First-principles data

TiGe, (001) film, about 9 Å thick / MS1 / electron work function 3.88 eV